Simulation summary

We ran r2SCAN+U on F6 Li1 Mn1 V1 in P321, trigonal and found that its Bader volume averaged over Li sites is 2.9 Å^3, its Bader volume averaged over Mn sites is 10.0 Å^3, its Bader volume averaged over V sites is 7.8 Å^3 and its Bader volume averaged over F sites is 13.5 Å^3.

When Ag2 Ga1 Zn1 in Imm2, orthorhombic is calculated with DFT-r2SCAN, the Bader volume averaged over Ag sites is 17.5 Å^3, the Bader volume averaged over Zn sites is 14.1 Å^3 and the Bader volume averaged over Ga sites is 15.8 Å^3.

When SnHPO₃ (stannous phosphite) in Cc, monoclinic is calculated with r2SCAN+rVV10, the Bader volume averaged over Sn sites is 24.5 Å^3, the Bader volume averaged over H sites is 10.6 Å^3, the Bader volume averaged over P sites is 3.6 Å^3 and the Bader volume averaged over O sites is 15.0 Å^3.

We ran r2SCAN+rVV10 on Li₂S₂O₆·2H₂O in Pnma, orthorhombic and found that its Bader volume averaged over Li sites is 3.2 Å^3, its Bader volume averaged over H sites is 1.8 Å^3, its Bader volume averaged over S sites is 5.4 Å^3 and its Bader volume averaged over O sites is 15.7 Å^3.

When C₁₁H₈Cl₂N₂O₂ in P1̄, triclinic is calculated with r2SCAN+rVV10, the Bader volume averaged over C sites is 9.5 Å^3, the Bader volume averaged over H sites is 6.0 Å^3, the Bader volume averaged over O sites is 15.3 Å^3, the Bader volume averaged over N sites is 12.5 Å^3 and the Bader volume averaged over Cl sites is 29.7 Å^3.

When Cr1 F6 Rb3 in Fm3̄m, cubic is calculated with r2SCAN+U, the Bader volume averaged over Rb sites is 26.3 Å^3, the Bader volume averaged over Cr sites is 7.4 Å^3 and the Bader volume averaged over F sites is 16.3 Å^3.

We ran DFT-r2SCAN on Ca2AgZn5 in Cmcm and found that its Bader volume averaged over Ca sites is 14.6 Å^3, its Bader volume averaged over Ag sites is 30.9 Å^3 and its Bader volume averaged over Zn sites is 19.8 Å^3.

We ran DFT-r2SCAN on wulfenite (PbMoO4) in I41/a and found that its Bader volume averaged over Pb sites is 20.2 Å^3, its Bader volume averaged over Mo sites is 10.2 Å^3 and its Bader volume averaged over O sites is 14.8 Å^3.

When Sc11 Y1 in P6/mmm, hexagonal is calculated with DFT-r2SCAN, the Bader volume averaged over Y sites is 32.8 Å^3 and the Bader volume averaged over Sc sites is 25.3 Å^3.

When Pb1 Rb2 Sb2 in C2/m, monoclinic is calculated with r2SCAN+rVV10, the Bader volume averaged over Rb sites is 30.5 Å^3, the Bader volume averaged over Pb sites is 37.5 Å^3 and the Bader volume averaged over Sb sites is 47.1 Å^3.

We ran r2SCAN+rVV10 on Ag1 B1 Hg2 Se4 in I4̄, tetragonal and found that its Bader volume averaged over Ag sites is 22.5 Å^3, its Bader volume averaged over Hg sites is 26.2 Å^3, its Bader volume averaged over B sites is 6.9 Å^3 and its Bader volume averaged over Se sites is 27.0 Å^3.

We ran DFT-r2SCAN on B10 Ru1 Th2 in Pbam, orthorhombic and found that its Bader volume averaged over Th sites is 19.5 Å^3, its Bader volume averaged over Ru sites is 15.2 Å^3 and its Bader volume averaged over B sites is 8.4 Å^3.

We ran DFT-r2SCAN on Ga1 In6 Mg5 in Immm, orthorhombic and found that its Bader volume averaged over Mg sites is 8.1 Å^3, its Bader volume averaged over In sites is 34.1 Å^3 and its Bader volume averaged over Ga sites is 25.5 Å^3.

We ran r2SCAN+rVV10 on Cs5NiAs2 in Cmcm and found that its Bader volume averaged over Cs sites is 41.2 Å^3, its Bader volume averaged over Ni sites is 25.0 Å^3 and its Bader volume averaged over As sites is 46.0 Å^3.

We ran DFT-r2SCAN on Ag3 Au2 Mg1 in R32, rhombohedral and found that its Bader volume averaged over Mg sites is 5.9 Å^3, its Bader volume averaged over Ag sites is 18.0 Å^3 and its Bader volume averaged over Au sites is 22.2 Å^3.

We ran DFT-r2SCAN on Nb12CuSn3 in Pmmm and found that its Bader volume averaged over Nb sites is 17.3 Å^3, its Bader volume averaged over Cu sites is 16.3 Å^3 and its Bader volume averaged over Sn sites is 22.1 Å^3.